DFT results

With RPBE, we obtain for the Σ = 5 (210) symmetric tilt boundary about [001] in fcc copper decorated with substitutional antimony (coverage of 1 Sb per 0.14 nm² of grain boundary, strained in tension perpendicular to the boundary at 0 K without Poisson contraction, 30-site bicrystal supercell with a smallest lateral dimension of 3.6 Å and boundaries separated by 12 Å) (remark: not checked against measurements) a relative change in ideal tensile strength, (σ_max − σ_max(clean GB))/σ_max(clean GB) of -24.8 %.
With r2SCAN+rVV10, we obtain for the reaction Al-O + H2O → Al-OH + H-O of one molecule with one Al-O bond in vitreous Al2SiO5 (for one representative 1.8 Å Al–O bond, attacked Al coordinated by 4 O, leaving O by 3 Al, at 123° and 127° to the breaking bond) (remark: barely checked against measurements; a learned potential made the glass; other bonds change too; probably about 0.2 eV too low, to judge by coupled cluster on molecules; the search is unsure in glasses with a metal; the attacked bond doesn't fully break) a reaction barrier measured from the free molecule and the empty glass of 1.64 eV and an E_TS − E(lowest state of the molecule beside the bond) of 0.98 eV.
Calculations on a Cl atom (in C2H6ClSi; bonded to Si, and to Ru of the surface) of reacted SiMe2Cl2 (split into C2H6ClSi (on O and Ru) and Cl (on Ru)) on Ru(0001), with a quarter layer of O in hcp hollows (2×2) (coverage 0.99 per nm²) with RPBE ΔSCF on r2SCAN+rVV10 geometries (remark: not checked against measurements; other products may be lower) yield a core-level Cl 2p3/2 binding-energy shift (relative to Cl bonded to Si in gaseous SiMe2Cl2, after adding the adsorbate-free surface's work function) of -1.16 eV.
With B2GP-PLYP-D3(BJ)//ωB97X-D3(BJ), we obtain for the process e⁻ + H3PO3 → HOPHO + OH⁻ (dissociative attachment, gas phase) (parent molecule: phosphonic acid) (remark: not checked against measurements) a thermodynamic threshold energy at 0 K of 3.26 eV.
Calculations on an m-HfO2 (100) slab in vacuum (P21/c, 12 cation layers) (bare surfaces) with r2SCAN+rVV10 (remark: not checked against measurements) yield an E_surf (mean of both faces) of 2.20 J m-2, a ΔE vs. bulk monoclinic (P21/c) of 311.5 meV per cation and a vacuum-level difference ΔE_vac between the two sides (absolute value) of 0.00 eV.
With r2SCAN, we obtain for a Zn atom (bonded to 5 O at 1.95 to 2.39 Å) in amorphous In-Zn-O with In:Zn = 1:3 (quenched structure 1, no defects) (remark: such values missed their lab check; a learned potential made the glass) a ⁶⁷Zn quadrupole coupling C_Q (eQV_zz/h) of -15.5 MHz and an EFG asymmetry parameter η of 0.36.
With rev-vdW-DF2, we obtain for CH4 adsorbed on Mo/Si-terminated tetragonal MoSi2(110) (remark: this method missed its lab check) a binding energy to the surface (negative if bound) of -0.24 eV.
With one-shot HSE06 on r2SCAN+rVV10 orbitals and geometries, we obtain for an unsupported (100) nanosheet comprising 3 cationic layers of orthorhombic Pca21-Hf0.5Zr0.5O2 (c-axis bulk polarization, alternating hafnium and zirconium planes, uncovered surfaces, face polarity assigned as cut) (remark: not checked against measurements) an E_rel of the parent crystal (reference: bulk monoclinic P21/c) of 66.1 meV per cation.
Calculations on a Ga atom (neighbours O at 1.85, 1.86, 1.87 and 1.90 Å; nearest metal Zn at 3.00 Å; 4.74 Å from the defect) at an O vacancy (charge +1; the missing O was bonded to 1 Ga and 2 Zn; nearest metals Ga at 1.8 Å, Zn at 2.0 Å, Zn at 2.4 Å, Zn at 3.5 Å and Zn at 3.7 Å) in amorphous indium gallium zinc oxide with an atomic ratio of In:Ga:Zn = 1:1:2 with r2SCAN (remark: a learned potential made the glass; this form is never the stable one in HSE06) yield a s-like net spin within the atom's PAW radius of 0.001 electrons, an atomic p spin population (PAW sphere) of 0.001 electrons and a l = 2 spin population in the atom's PAW augmentation sphere of 0.001 electrons.
Calculations on the Ga + Sn system (two neutral atoms in free space) (state: lowest found, energy reference: free atoms) with scalar-relativistic MP2 (remark: not checked against measurements) yield a pair potential V(r) at r = 2.4 Å of -1.951 eV.
With ωB97M-V//ωB97X-D3(BJ), we obtain for the gas-phase dissociation Mg(tBu)Cl⁺ → MgCl⁺ + tBu (remark: not checked against measurements) an energy change on dissociation at 0 K of 2.04 eV.
Calculations on Pb on Si's site at the intrinsic stacking fault on (111) in Si (Fd-3m) (charge 0) with r2SCAN (VASP) yield a relaxation volume far from the fault of 14.2 Å³.